DFT results

- Gd$_2$Au$_5$Al$_{10}$Si$_2$ (gadolinium gold aluminum silicide) (I4/mmm): DFT-r2SCAN ⟨V$_{Bader}$⟩(Gd) 18.5 Å^3, ⟨V$_{Bader}$⟩(Au) 36.1 Å^3, ⟨V$_{Bader}$⟩(Al) 8.0 Å^3, ⟨V$_{Bader}$⟩(Si) 26.9 Å^3